{"formula": "m-ZrO2(-111) surface, modified from bare by replacing O with 2 Cl (0.8 nm⁻²)", "case": "recoil ejection of Cl from the surface, kick along the outward normal to the Cl atom, which has 2 Cl-Zr bonds to the surface and lies 0.16 Å below the highest atom, 1.33 nm² cell at 0 K", "xc": "DFT (r2SCAN)", "average Cl-Zr bond length to the surface before the kick [Å]": 2.64, "pre-recoil Bader charge QB of the Cl that receives the kick [e]": -0.71, "average Bader charge on the bonded Zr neighbours prior to recoil [e]": 2.62}